Computed values

Compound  System  Theory  Remark  Result
hydroxylated monoclinic HfO2(-111) surface with 2.3 terminal and 2.3 bridging OH groups per nm²  reaction C4H9S* + H* → BuSH at a full inhibitor layer of butanethiol (bound by BuSH + OH* → C4H9S* + H2O; 3.8 per nm²), A = 1.31 nm² per cell  transition-state theory on HSE06-D3(BJ)//r2SCAN+rVV10  r2SCAN+rVV10 missed its lab check on layers' densities and losses; the saddle may be that of another motion  Arrhenius activation energy of the forward reaction (250 °C) 0.90 eV; log10 of the rate constant of the forward reaction in s⁻¹ (250 °C) 4.5; log10 of the reverse rate constant in s⁻¹ (250 °C) 10.8
bare Cu(111)  reaction C4H11O3Si* + H2 → Si(nBu)(OH)3 + H* at a full inhibitor layer of butyltrihydroxysilane (bound by Si(nBu)(OH)3 → SiC4H11O3* + ½ H2; 5.4 per nm²), 1.48 nm² cell, gas at 10 Pa  transition-state theory on rev-vdW-DF2//r2SCAN+rVV10  r2SCAN+rVV10 missed its lab check on layers' densities and losses; may be too slow, as its settled product isn't used; other bonds change too; the reference surface relaxed to a lower form  Arrhenius activation energy of desorption of the gaseous product (250 °C) 1.10 eV; log10 of the rate constant of desorption of the gaseous product in s⁻¹ (250 °C) 11.5
bare (110) face of tungsten  reaction WCl5 → WCl4* + Cl* at a full inhibitor layer of aniline (bound by aniline → C6H6N* + ½ H2; 2.7 per nm²), less one molecule per cell,, A = 1.48 nm² per cell  r2SCAN+rVV10  not checked against measurements  reaction energy (from the separated reactants to the adsorbed products) -5.09 eV
Si0.5Ge0.5(100) carrying OH on the Si and H on the Ge of each dimer, alternately on either side of the row  reaction O-H* + MoCl5 → O-MoCl4* + HCl, A = 1.22 nm² per cell  HSE06-D3(BJ)//r2SCAN+rVV10 with a ωB97M-V cluster correction  not checked against measurements; one random arrangement of the alloy  reaction energy (from the separated reactants to the adsorbed products) -1.48 eV; reaction energy (from the separated reactants to the separated products) -1.18 eV; desorption energy of the gaseous product 0.30 eV
AlN(0001), with NH2 on three in four of the top Al atoms and NH3 on the rest, carrying the product of N-H* + MoCp2H2 → N-MoH2(C5H5)* + CpH  reaction MoH2(C5H5)* + H2 → MoH3* + CpH, 10 Pa gas pressure, 1.00 nm² cell  transition-state theory on rev-vdW-DF2//r2SCAN+rVV10  not checked against measurements; a higher saddle may lie on the way; a spin crossing wasn't calculated; the polar slab has an unscreened field; the precursor's own reaction is doubtful  Arrhenius activation energy of the reaction from the adsorbed state (250 °C) 1.22 eV; log10 of the rate constant of the reaction from the adsorbed state in s⁻¹ (250 °C) -1.9; log10 of the reverse rate constant in s⁻¹ (250 °C) 2.0; log10 of the forward rate per site in s⁻¹, ignoring the reverse reaction (250 °C) -9.7
bare Ru(0001)  reaction RuO4 → RuO3* + O* at a full inhibitor layer of ethanethiol (bound by EtSH → C2H5S* + ½ H2; 6.3 per nm²), 1.57 nm² cell, gas at 10 Pa  transition-state theory on rev-vdW-DF2//r2SCAN+rVV10  not checked against measurements; each molecule is taken to wait as the bound ion; from a constrained structure, not a true saddle; the adsorbed precursor is ionized, so this holds only at about one per cell; the inhibitors move aside, over an unknown barrier; the rate leaves out the wait in a deeper state, so may be far too fast; the top may be a constrained point on the way into the layer; with estimated vibrations  log10 of the net rate per site in s⁻¹, ignoring competing reactions (150 °C) -1.3; log10 of the net rate per site in s⁻¹, ignoring competing reactions (250 °C) -0.9; log10 of the net rate per site in s⁻¹, ignoring competing reactions (350 °C) -0.7
amorphous SiO2 with 4.1 OH per nm²  reaction O-[C10H23Si]* + HfCl4 → O-HfCl3* + [C10H23Si]Cl at a full inhibitor layer of (dimethylamino)dimethyl(octyl)silane (bound by SiMe2(nOct)(NMe2) + H* → SiC10H23* + C2H7N; 2.8 per nm²), 1.45 nm² cell, gas at 10 Pa  transition-state theory on HSE06-D3(BJ)//r2SCAN+rVV10  not checked against measurements; an unconfirmed saddle; one patch of a glass that a learned potential made; the slab has a lower form; with estimated vibrations  log10 of the net rate per site in s⁻¹, ignoring competing reactions (150 °C) -20.5; log10 of the net rate per site in s⁻¹, ignoring competing reactions (250 °C) -16.8; log10 of the net rate per site in s⁻¹, ignoring competing reactions (350 °C) -14.2
β-Si3N4(0001) with 6.0 OH and 6.0 NH per nm², carrying the product of O-H* + Mo(PhEt)2 → O-Mo(PhEt)(PhEt·H)*  reaction Mo(PhEt)(PhEt·H)* + H2 → Mo(PhEt·H)(H2)* + PhEt (with the co-reactant's H-H bond parted), A = 1.50 nm² per cell  HSE06-D3(BJ)//r2SCAN+rVV10  not checked against measurements; a lower path may exist; from a constrained structure, not a true saddle; the products lie above the transition state; the reference surface relaxed to a lower form; the slab has a lower form; the surface rearranged as it relaxed  activation barrier (from the adsorbed state) 1.06 eV; transition-state energy (relative to the separated reactants) 0.97 eV
clean TiN (100) facet  Mo(CO)6 adsorbed on a full inhibitor layer of trimethoxy(propyl)silane (bound by Si(nPr)(OMe)3 → SiC5H13O2* + CH3O*; 1.7 per nm²), less one molecule per cell,, 10 Pa gas pressure, 1.78 nm² cell  transition-state theory on r2SCAN+rVV10  not checked against measurements; the adsorbed precursor has a lower state, perhaps behind a barrier; with estimated vibrations  log10 of the equilibrium fractional coverage by the intact molecule, ignoring reactions (250 °C) -3.7
amorphous InGaZnO4 film surface with an areal OH density of 6.9/nm²  reaction Hf(OtBu)4 → Hf(OtBu)3* + OtBu* (with one of the surface's OH pulled off it and onto the Hf in the product's settled form; Hf(OtBu)4 = tetrakis(tert-butoxo)hafnium), A = 2.33 nm² per cell  optB88-vdW//r2SCAN+rVV10  r2SCAN+rVV10 missed its lab check on barriers; a lower path may exist; one patch of a glass that a learned potential made; the slab has a lower form  transition-state energy (relative to the separated reactants) -1.32 eV
adsorbate-free Ru(0001) compared to GaN(0001) with its top-layer Ga atoms fully covered by OH and H2O in a 3:1 ratio  initial uptake of tricarbonyl(trimethylenemethane)ruthenium with no inhibitor, gas-phase precursor at a pressure of 10 Pa  transition-state theory on optB88-vdW//r2SCAN+rVV10 (no better than guessing on published processes)  r2SCAN+rVV10 missed its lab check on sticking probabilities; first steps on ideal surfaces, not a film's selectivity; the limits are for a further step that takes 1 s or no time; the slab has a lower form; this approach missed its lab check on selectivity; uptake on Ru(0001) may be too high  lower limit of log10 of the uptake rate on Ru(0001) over that on GaN (150 °C) 13.3; lower limit of log10 of the uptake rate on Ru(0001) over that on GaN (250 °C) 11.7; lower limit of log10 of the uptake rate on Ru(0001) over that on GaN (350 °C) 10.6; upper limit of log10 of the uptake rate on Ru(0001) over that on GaN (150 °C) 16.9; upper limit of log10 of the uptake rate on Ru(0001) over that on GaN (250 °C) 14.5; upper limit of log10 of the uptake rate on Ru(0001) over that on GaN (350 °C) 12.7
amorphous Al2O3 film surface with an areal OH density of 7.2/nm²  H2 adsorbed on a full inhibitor layer of butyl(dimethylamino)dimethylsilane (bound by SiMe2(nBu)(NMe2) + H* → SiC6H15* + C2H7N; 2.7 per nm²), 10 Pa gas pressure, 1.11 nm² cell  transition-state theory on rev-vdW-DF2//r2SCAN+rVV10  r2SCAN+rVV10 missed its lab check on layers' densities and losses; one patch of a glass that a learned potential made; the slab has a lower form  log10 of the equilibrium fractional coverage by the intact molecule, ignoring reactions (250 °C) -9.5
amorphous TiO2 with 4.1 OH per nm²  TiCl4 adsorbed on a full inhibitor layer of (dimethylamino)trimethylsilane (bound by SiMe3(NMe2) + H* → SiC3H9* + C2H7N; 3.4 per nm²), less one molecule per cell,, 1.46 nm² cell  transition-state theory on HSE06-D3(BJ)//r2SCAN+rVV10  not checked against measurements; it binds more strongly between the inhibitors; one patch of a glass that a learned potential made; rates may be too high at low temperature; with estimated vibrations  Arrhenius activation energy of molecular desorption (250 °C) 1.24 eV; log10 of the rate constant of molecular desorption in s⁻¹ (150 °C) 3.3; log10 of the rate constant of molecular desorption in s⁻¹ (250 °C) 6.1; log10 of the rate constant of molecular desorption in s⁻¹ (350 °C) 8.0
bare (110) face of molybdenum  Mo(CO)6 adsorbed on a full inhibitor layer of diethyl sulfide (bound by Et2S → C2H5S* + C2H5*; 2.6 per nm²), less one molecule per cell,, A = 1.54 nm² per cell  optB88-vdW//r2SCAN+rVV10  not checked against measurements; the adsorbed molecule has taken so much charge that it has all but reacted; the inhibitors move aside, over an unknown barrier; the reference layer relaxed to a lower form  molecular adsorption energy (negative if bound) -3.39 eV
bare W-terminated WC(0001)  reaction Ru(dmbd)(CO)3 → Ru(dmbd)(CO)2* + CO* (Ru(dmbd)(CO)3 = tricarbonyl(2,3-dimethylbutadiene)ruthenium), A = 0.88 nm² per cell  RPBE//r2SCAN+rVV10  not checked against measurements; other bonds change too  reaction energy (from the separated reactants to the adsorbed products, with the surface annealed) -2.26 eV